Simulation summary

According to RPBE//rev-vdW-DF2, N2(ads) on Mo(110) precovered with cyclopentadienyl (Cp) groups at 2.3 per nm² (in-plane cell area 1.75 nm²) (remark: the same calculation in rev-vdW-DF2 missed its lab check on clean surfaces; the clean surface's cell may differ in width) has a change in adsorption energy from the clean surface (positive if weaker) of 0.18 eV.
According to optB88-vdW//rev-vdW-DF2, Ir(CH2CHCHCH2)Cp adsorbed on Ir(111) precovered with 1.9 (Cp) per nm² (in-plane cell area 1.61 nm²) (remark: the same calculation in rev-vdW-DF2 missed its lab check on clean surfaces; the layer has a lower arrangement that the search missed; it binds differently on the clean surface) has a change in adsorption energy from the clean surface (positive if weaker) of -0.04 eV.